tetragonal Ru2VTa (space group I4/mmm) by DFT (PBEsol) -> calculated bandgap 0.00 eV
orthorhombic BeMgO2 (space group Pmn21) by r2SCAN meta-GGA -> enthalpy of formation -2.92 eV/atom
monoclinic FeNiHTeO6 (space group P21) by r2SCAN+U -> maximum altermagnetic spin splitting 0.22 eV, mean altermagnetic band splitting 0.038 eV, stabilization energy of the best altermagnetic state over the best non-altermagnetic state 0.7 meV per magnetic atom
LiLu2TaO6 (space group Pmn21) by an optimally tuned hybrid (PBE-based, with a spin-orbit correction) -> excess of the minimum direct energy gap over Eg as predicted by the optimally tuned hybrid 0.00 eV
trigonal La4AsO2 (space group P3m1) by r2SCAN+rVV10 -> calculated bandgap 0.00 eV
tetragonal AlAg5S4 (space group P-421c) by r2SCAN+rVV10 -> net magnetization 0.00 μB per atom
monoclinic SrBC2 (space group P21/c) by diffusion Monte Carlo on cohesion (with LDA's fixed nodes, against r2SCAN+rVV10) -> DMC correction to the cohesive energy -0.22 eV/atom
tetragonal VGd (space group P4/nmm) by r2SCAN meta-GGA -> enthalpy of formation 0.20 eV/atom
Sr4TaP (space group F-43m) by r2SCAN meta-GGA -> largest atom-resolved magnetic moment 0.52 μ_B, volume magnetization μ0M 0.03 T, absolute spin polarisation at the Fermi level 11 %, energy by which FM order is favored over the best competing order 17 meV per magnetic atom
Cs3FeI3Br2F (space group Pc) by r2SCAN+U -> modulus of rigidity (G) 5 GPa, modulus of elasticity 13 GPa
RuIrSn6 (space group I4122) by r2SCAN meta-GGA -> enthalpy of formation -0.12 eV/atom
cubic MnNb3 (space group Pm-3n) by r2SCAN meta-GGA -> density 8.03 g/cm3, decomposition energy (negative if stable) 0 meV/atom, atomisation energy per atom 5.65 eV/atom, density of states at the Fermi level 0.66 per eV per atom
orthorhombic ZnCdS2(130) surface (space group Pmc21) by r2SCAN meta-GGA -> surface energy per unit area 0.45 J/m²
triclinic C28H30O2N8Se8S4(01-1) surface (space group P-1) by r2SCAN+rVV10 -> VBM depth below vacuum 5.31 eV
tetragonal Pd2CoTi (space group P4mm) by DFT (PBEsol) (remark: the magnetic order is undecided) -> net magnetization 0.20 μB per atom
SrYMgZr2N5 (space group P3m1) by AFQMC on the volume (with the RPA's size correction) -> B_AFQMC 163 GPa, volume from auxiliary-field quantum Monte Carlo 13.84 Å^3/atom, AFQMC volume correction -0.5 %
ZrTiAs2Te2 (space group Pmmm) by r2SCAN+rVV10 -> bulk modulus K 82 GPa
rhombohedral IrSc2O5 (space group R-3m) by r2SCAN meta-GGA -> density 5.37 g/cm3, decomposition energy (negative if stable) 260 meV/atom, atomisation energy per atom 6.18 eV/atom, density of states at the Fermi level 0.23 per eV per atom
Fe3TiO6 (space group C2/m) by r2SCAN+U -> bulk modulus K 121 GPa
orthorhombic NiCa2Si3 (space group Fmmm) by r2SCAN meta-GGA -> density 3.11 g/cm3, decomposition energy (negative if stable) 8 meV/atom, atomisation energy per atom 4.41 eV/atom, density of states at the Fermi level 0.37 per eV per atom
beta-SrCN2 by HSE06 hybrid DFT -> calculated direct gap Eg^dir 5.36 eV
monoclinic In2Mg2BaN4 (space group C2/m) by r2SCAN meta-GGA -> mean atomic volume 15.3 Å^3/atom
tetragonal Na3ClO6 (space group P-42m) by HSE06 hybrid DFT -> calculated direct gap Eg^dir 3.20 eV
triclinic NiCu2Na4F10 (space group P-1) by r2SCAN meta-GGA -> net magnetization 0.00 μB per atom